First-principles data

Q: What does PBE0-D3(BJ)//ωB97X-D3(BJ) give for the gas-phase dissociative ionization e⁻ + Hthd → (CH3)3CC(OH)CHCO + tBu⁺ + 2 e⁻ (parent molecule: 2,2,6,6-tetramethyl-3,5-heptanedione (enol))?
A: The thermochemical onset at 0 K is 10.15 eV.